Compound	Symmetry	expt.	Theory	Refractive index	Birefringence
NdPaO4	I41/amd	-	r2SCAN, of the electrons alone, at long wavelengths	2.263	0.038
beta-lanthanum pentaborate	-	-	r2SCAN, of the electrons alone, at long wavelengths	1.730	0.030
TlLuF6	#148	-	r2SCAN, of the electrons alone, at long wavelengths	1.525	0.026
hexagonal praseodymium(III) oxide	-	-	r2SCAN, of the electrons alone, at long wavelengths	2.104	0.034
K4Ba2Sb2O	#139	-	r2SCAN, of the electrons alone, at long wavelengths	2.506	0.120
Na3TaO4 (sodium orthotantalate)	#12	-	r2SCAN, of the electrons alone, at long wavelengths	1.751	0.090
Pb2CuIn3S7	#8	-	r2SCAN, of the electrons alone, at long wavelengths	3.119	0.203
Sc2WO6	#18	-	r2SCAN, of the electrons alone, at long wavelengths	2.202	0.087
SrZnF4	Cmc21	SrZnF4 (I41/a): refractive index 1.455 (at 589 nm)	r2SCAN, of the electrons alone, at long wavelengths	1.511	0.027
Ag3AsBr6	#12	-	r2SCAN, of the electrons alone, at long wavelengths	2.571	0.232
Tl2GeF6 (thallium hexafluorogermanate)	#146	-	r2SCAN, of the electrons alone, at long wavelengths	1.583	0.018
K3MgF5	#123	-	r2SCAN, of the electrons alone, at long wavelengths	1.396	0.000
BaP2O5F2	#5	-	r2SCAN, of the electrons alone, at long wavelengths	1.571	0.067
NaTaO3 (sodium tantalate)	#160	-	r2SCAN, of the electrons alone	2.133	0.016
Na2CO3 (sodium carbonate)	#59	Na2CO3 (phase not stated): refractive index 1.535 (single value)	r2SCAN, of the electrons alone, at long wavelengths	1.443	0.134
AgC4N3 (silver tricyanomethanide)	#46	-	r2SCAN, of the electrons alone, at long wavelengths	1.774	0.274